Simulation summary

Crystal  System  Theory  Result
gaseous Ga(OAc)  name: (acetato)gallium  ωB97M-V//ωB97X-D3(BJ)  Ga 4s contribution to the hole orbital after ionisation without geometry relaxation 44 %; O 2p contribution to the hole orbital after ionisation without geometry relaxation 34 %; Ga 4p contribution to the hole orbital after ionisation without geometry relaxation 12 %; C 2p contribution to the hole orbital after ionisation without geometry relaxation 5 %; RMS radius of the orbital vacated by vertical ionization 2.0 Å
gaseous GaMeCl  name: chloro(methyl)gallium  ωB97M-V//ωB97X-D3(BJ)  Ga 4s contribution to the hole orbital after ionisation without geometry relaxation 31 %; Ga 4p contribution to the hole orbital after ionisation without geometry relaxation 26 %; C 2p contribution to the hole orbital after ionisation without geometry relaxation 17 %; Cl 3p contribution to the hole orbital after ionisation without geometry relaxation 13 %; share of the vertical-ionization hole orbital not accounted for by the isolated atoms' occupied shells 7 %; RMS radius of the orbital vacated by vertical ionization 1.9 Å